We ran PBEsol+DMFT on NbMo2Ni (space group R-3m) and found that its maximum long-time d-shell magnetic moment in the paramagnetic phase is 0.116 μ_B, its largest instantaneous d-shell magnetic moment is 1.778 μ_B and its quasi-particle mass in units of the bare band mass is 1.208. We ran PET-OMat-S (machine-learned potential) on BaCu2P2 (space group P4/nmm) (remark: without LO-TO splitting) and found that its maximum zone-center phonon frequency (no LO-TO splitting) is 269 1/cm.